Calculated properties

Task: estimate the r²SCAN+rVV10 result for monoclinic Ba2PtGaN (barium platinum gallium nitride) (space group P2_1/m, monoclinic).
Answer: magnitude of the N quadrupole coupling constant 0.603 MHz and highest N NQR frequency 0.602 MHz

Task: estimate the DFT (r2SCAN) result for monoclinic CaB2S4 (space group P2_1/c, monoclinic).
Answer: hole effective mass mh* at 6° from [001] 0.81 m₀, m*h,b 6.5 m₀ and hole eff. mass (6° from bc-plane normal) 6.9 m₀

Q: What does r²SCAN+rVV10 shifted to the HSE06 gap give for monoclinic Li2PbI4 (lithium lead iodide) (space group C2/m, monoclinic)?
A: The static index of refraction (electronic only) is 2.23, the clamped-ion dielectric permittivity ε(∞) is 4.97, the n at 589 nm is 2.37, the zero-frequency electronic birefringence Δn(0) is 0.091, the birefringence at 589 nm is 0.119 and the reciprocal dispersive power is 11.

Task: estimate the DFT (r2SCAN) result for orthorhombic Hf-Fe-Al compound Hf2Fe2Al (space group Cmmm, orthorhombic).
Answer: heat of formation -0.16 eV/atom

Task: estimate the DFT (r2SCAN) result for rhombohedral La-Sc-Mg-Pd compound LaSc2MgPd4 (space group R-3m, rhombohedral).
Answer: heat of formation -0.80 eV/atom

Task: estimate the DFT (r2SCAN) result for rhombohedral Ba4ZrOs3O12 (barium zirconium osmium oxide) (space group R-3m, rhombohedral).
Answer: hole effective mass mh* in the (001) plane 4.8 m₀ and c-axis hole effective mass 3.7 m₀

Task: estimate the DFT (r2SCAN) result for CsC2O2 (space group C2/m).
Answer: effective mass of electrons 7.40 m₀

Q: What does r²SCAN+U+rVV10 give for triclinic BeCrSnF6 (beryllium chromium tin fluoride) (space group P1, triclinic)?
A: The abs(m_spin) on Cr (SOC) is 3.08 Bohr magnetons and the spin contribution to the total magnetic moment with SOC is 4.00 μB per formula unit.

Task: estimate the r²SCAN+rVV10 result for triclinic Pb2(HF2)(PF6)F2 (space group P-1, triclinic).
Answer: average Bader volume per Pb atom 20.9 Å³, average Bader volume per P atom 2.1 Å³, average Bader volume per H atom 0.8 Å³ and average Bader volume per F atom 13.4 Å³

Task: estimate the DFT (r2SCAN) result for monoclinic Li2Ag2MgCl6 (lithium silver magnesium chloride) (space group C2/m, monoclinic).
Answer: formation energy relative to the convex hull 21 meV/atom, crystal binding energy relative to isolated atoms 3.23 eV/atom and ρ 3.43 g cm⁻³

Q: What does DFT (r2SCAN) give for Sr2PdZn3 (space group Fmmm)?
A: The electron occupation of the 4d subshell per palladium atom is 9.7, the Pd 4d-band center vs. EF (occupied states) is -2.81 eV, the electron occupation of the 3d subshell per zinc atom is 10 and the Zn 3d-band center vs. EF (occupied states) is -7.41 eV.

Q: What does r²SCAN shifted to the HSE06 gap give for monoclinic TlAlP2S7 (space group C2, monoclinic)?
A: The static index of refraction (electronic only) is 2.32, the clamped-ion dielectric permittivity ε(∞) is 5.38, the n at 589 nm is 2.43, the zero-frequency electronic birefringence Δn(0) is 0.126, the birefringence at 589 nm is 0.158 and the reciprocal dispersive power is 16.